Calculated properties

DD-PBE0 on HSE06 geometries gives Hg on Ga's site in wurtzite GaN [P63mc] (charge +1, spin 1, about Cs symmetry, nucleus: Ga with 4 N at 1.93 to 1.95 Å, 1.95 Å from the atom with the most spin, mean of 3 alike) (remark: the isotropic part lacks core polarization) an isotropic hyperfine parameter a(⁶⁹Ga) of -38.9 MHz and a ⁶⁹Ga anisotropic hyperfine parameter b (A∥ = a + 2b) of 0.66 MHz.